Simulation summary

We ran r2SCAN+rVV10 on UO₂(H₂PO₂)₂·H₂O [P2₁/c] and found that its U phonon band center is 140 1/cm, its H phonon band center is 1492 1/cm, its P phonon band center is 485 1/cm and its O phonon band center is 436 1/cm.
We ran r2SCAN+rVV10 on Ag₂Ba₂HfSe₅ [C2/m] and found that its Ag phonon band center is 74 1/cm, its Ba phonon band center is 90 1/cm, its Hf phonon band center is 95 1/cm and its Se phonon band center is 134 1/cm.
When TeOF2 [P21] is calculated with r2SCAN+rVV10, the Te phonon band center is 184 1/cm, the O phonon band center is 475 1/cm and the F phonon band center is 264 1/cm.
We ran r2SCAN+rVV10 on Ba₆P₃Sb [P2₁/m] and found that its Ba phonon band center is 78 1/cm, its Sb phonon band center is 83 1/cm and its P phonon band center is 179 1/cm.
We ran DFT-r2SCAN on scheelite-type sodium technetate(VII) [I4₁/a] and found that its Na phonon band center is 137 1/cm, its Tc phonon band center is 291 1/cm and its O phonon band center is 442 1/cm.
When Ba₂Fe₄O₁₁Sr₂ [Cmmm] is calculated with r2SCAN+U, the average phonon frequency is 282 1/cm, the Debye temperature ΘD based on the mean phonon frequency ⟨ω⟩ is 541 K, the widest phononic band gap is 0 1/cm, the zero-point vibrational energy is 52.4 meV per atom and the mass-specific isochoric heat capacity at 298 K is 0.470 kJ/(kg K).
We ran r2SCAN+rVV10 on I₁₂La₆NaOs [R3̄] and found that its average phonon frequency is 85 1/cm, its Debye temperature ΘD based on the mean phonon frequency ⟨ω⟩ is 163 K, its widest phononic band gap is 0 1/cm, its zero-point vibrational energy is 15.8 meV per atom and its mass-specific isochoric heat capacity at 298 K is 0.191 kJ/(kg K).
We ran DFT-r2SCAN on BiNa₃O₄ [P2/c] and found that its Na phonon band center is 204 1/cm, its Bi phonon band center is 150 1/cm and its O phonon band center is 382 1/cm.
We ran r2SCAN+rVV10 on BaCaAs2 [P-6m2] and found that its Ba phonon band center is 87 1/cm, its Ca phonon band center is 179 1/cm and its As phonon band center is 131 1/cm.
When perovskite strontium hafnium sulfide [Pnma] is calculated with DFT-r2SCAN, the Sr phonon band center is 106 1/cm, the Hf phonon band center is 113 1/cm and the S phonon band center is 227 1/cm.
We ran r2SCAN+rVV10 on H₃O₂ [C2/c] and found that its H phonon band center is 1704 1/cm and its O phonon band center is 405 1/cm.
We ran DFT-r2SCAN on CoNb3S6 [P6322] and found that its Co phonon band center is 156 1/cm, its Nb phonon band center is 207 1/cm and its S phonon band center is 302 1/cm.
We ran DFT-r2SCAN on double perovskite Ca₂O₆OsSc and found that its Ca phonon band center is 205 1/cm, its Sc phonon band center is 294 1/cm, its Os phonon band center is 199 1/cm and its O phonon band center is 425 1/cm.
When Br₂NbS₂ [C2/m] is calculated with r2SCAN+rVV10, the Nb phonon band center is 226 1/cm, the S phonon band center is 289 1/cm and the Br phonon band center is 127 1/cm.
When Cd₂Cl₂P [P2₁/c] is calculated with DFT-r2SCAN, the Cd phonon band center is 90 1/cm, the P phonon band center is 313 1/cm and the Cl phonon band center is 148 1/cm.
When EuSnTeO6 [P312] is calculated with DFT-r2SCAN, the Eu phonon band center is 98 1/cm, the Sn phonon band center is 205 1/cm, the Te phonon band center is 243 1/cm and the O phonon band center is 420 1/cm.
When Sr₂CuWO₆ (strontium copper tungstate) [I4/m] is calculated with DFT-r2SCAN, the Sr phonon band center is 126 1/cm, the Cu phonon band center is 207 1/cm, the W phonon band center is 193 1/cm and the O phonon band center is 412 1/cm.
We ran r2SCAN+rVV10 on BaCuDyTe₃ [Cmcm] and found that its Ba phonon band center is 78 1/cm, its Dy phonon band center is 95 1/cm, its Cu phonon band center is 102 1/cm and its Te phonon band center is 104 1/cm.
We ran DFT-r2SCAN on B2 HfRu [Pm-3m] and found that its Hf phonon band center is 135 1/cm and its Ru phonon band center is 182 1/cm.
We ran r2SCAN+U on AlGaNiO₄ [Imma] and found that its Ni phonon band center is 260 1/cm, its Ga phonon band center is 252 1/cm, its Al phonon band center is 408 1/cm and its O phonon band center is 506 1/cm.
When ThNI (thorium nitride iodide) [P4/nmm] is calculated with r2SCAN+rVV10, the Th phonon band center is 124 1/cm, the N phonon band center is 473 1/cm and the I phonon band center is 78 1/cm.
When AsLiO₄Rb₂ [Cmc2₁] is calculated with DFT-r2SCAN, the Rb phonon band center is 81 1/cm, the Li phonon band center is 439 1/cm, the As phonon band center is 321 1/cm and the O phonon band center is 413 1/cm.
We ran r2SCAN+U on Bi2FeAlO6 [R3] and found that its Bi phonon band center is 99 1/cm, its Fe phonon band center is 252 1/cm, its Al phonon band center is 389 1/cm and its O phonon band center is 404 1/cm.
When InSeTeY [R3m] is calculated with r2SCAN+rVV10, the Y phonon band center is 132 1/cm, the In phonon band center is 55 1/cm, the Te phonon band center is 94 1/cm and the Se phonon band center is 123 1/cm.